Simulation summary

| crystal | symmetry | case | method | remark | result |
|---|---|---|---|---|---|
| anatase TiO2 | I41/amd | N on O's site next to N on O's site, charge +2, Ci but nearly C2h symmetry, atom: the other of the defect's two N, with 1 N and 3 Ti as neighbours | r2SCAN meta-GGA | - | Einstein frequency along the stiffest axis (all other atoms fixed) 1112 cm⁻¹; single-atom vibrational frequency along the axis of intermediate stiffness with all other atoms frozen 649 cm⁻¹; Einstein wavenumber along the softest principal axis (all other atoms fixed) 300 cm⁻¹ |
| rhombohedral lanthanum aluminate | R$\bar{3}$c | substitutional magnesium on the aluminum site paired with substitutional nitrogen on the oxygen site, charge +4, C1 symmetry, atom: the defect's Mg, with 5 O as neighbours | r2SCAN meta-GGA | - | Einstein frequency along the stiffest axis (all other atoms fixed) 455 cm⁻¹; single-atom vibrational frequency along the axis of intermediate stiffness with all other atoms frozen 452 cm⁻¹; Einstein wavenumber along the softest principal axis (all other atoms fixed) 431 cm⁻¹ |
| alpha-alumina | - | substitutional carbon on the oxygen site paired with substitutional fluorine on the oxygen site, charge -3, C1 symmetry, atom: the defect's F, with 2 Al as neighbours | r2SCAN meta-GGA | - | Einstein frequency along the stiffest axis (all other atoms fixed) 518 cm⁻¹; single-atom vibrational frequency along the axis of intermediate stiffness with all other atoms frozen 417 cm⁻¹; Einstein wavenumber along the softest principal axis (all other atoms fixed) 345 cm⁻¹ |
| 4H-silicon carbide | P6$_{3}$mc | substitutional aluminum on the silicon site paired with substitutional phosphorus on the silicon site, 4H polytype, charge 0, C1 symmetry, atom: the defect's P, with 4 C as neighbours | PBEsol at r2SCAN's lattice | - | Einstein frequency along the stiffest axis (all other atoms fixed) 534 cm⁻¹ |
| cubic diamond (carbon) | - | nitrogen–vacancy centre, charge -1, C3v symmetry, atom: the defect's N, with 3 C as neighbours | PBEsol at r2SCAN's lattice | - | Einstein frequency along the stiffest axis (all other atoms fixed) 930 cm⁻¹ |
| monoclinic zirconia | - | substitutional magnesium on the zirconium site, charge 0, C1 symmetry, atom: the defect's Mg, with 7 O as neighbours | r2SCAN meta-GGA | - | Einstein frequency along the stiffest axis (all other atoms fixed) 382 cm⁻¹; single-atom vibrational frequency along the axis of intermediate stiffness with all other atoms frozen 270 cm⁻¹; Einstein wavenumber along the softest principal axis (all other atoms fixed) 259 cm⁻¹ |
| cubic calcium fluoride | Fm$\bar{3}$m | substitutional oxygen on the fluorine site paired with substitutional yttrium on the calcium site, charge 0, C3v symmetry, atom: the defect's O, with 1 Y, 3 Ca and 6 F as neighbours | r2SCAN meta-GGA | - | Einstein frequency along the stiffest axis (all other atoms fixed) 519 cm⁻¹; single-atom vibrational frequency along the axis of intermediate stiffness with all other atoms frozen 387 cm⁻¹; Einstein wavenumber along the softest principal axis (all other atoms fixed) 385 cm⁻¹ |
| cubic Y2O3 | Ia-3 | N on O's site next to a vacancy of Y, charge +1, C1 symmetry, atom: the defect's N, with 2 O and 2 Y as neighbours | r2SCAN meta-GGA | the defect has a further local mode, which wasn't calculated | Einstein frequency along the stiffest axis (all other atoms fixed) 832 cm⁻¹; single-atom vibrational frequency along the axis of intermediate stiffness with all other atoms frozen 671 cm⁻¹; Einstein wavenumber along the softest principal axis (all other atoms fixed) 206 cm⁻¹ |